According to HSE06, InGa2Zn [P4/mmm] (remark: doubtful: it relaxed to a cell whose proportions differ from the given one's by over 8%) has a volume of 20 A^3/atom. At the r2SCAN level, SrAg4 [I4/mmm] shows a near-Fermi-level density of states (DOS, window half-width ≈ 0.2 eV) of 0.312 states/eV per atom, an intraband plasma frequency ω_p (isotropic average) of 5.808 eV, an in-plane Drude plasma frequency of 5.937 eV, a free-carrier plasma energy in the c direction of 5.539 eV, a ρ × λ (directional average) of 14.24 10⁻¹⁶ Ω m² and a ρλ perpendicular to the c-axis of 13.47 10⁻¹⁶ Ω m². At the PBEsol level, TaVAsP [Imm2] shows a polycrystalline shear wave velocity of 3.412 km/s and a Θ_D (elastic) of 457.9 K. According to PET-OMat-S (machine-learned potential), Al8As7N [F-43m] has a ΔE_mix vs. F-43m AlAs and F-43m AlN of 142.3 meV atom⁻¹. According to DD-r2SCANH, Pb2Hg4Se3S3 [P1] (biaxial ε_∥ = +2%, (001) plane) has a calculated electronic band gap of 2.0 eV. At the PBEsol level, CaZn3O4 [P-4m2] shows an average electron effective mass of 0.24 m_0. According to SevenNet-0 (machine-learned potential), VW2 [C2/m] (remark: without LO-TO splitting) has a highest optical phonon frequency at Γ of 214 1/cm. According to PBEsol, ordered Sc0.25Al0.75N [Pm] (biaxial ε_∥ = +1%, (100) plane) has a volume of 11 A^3/atom.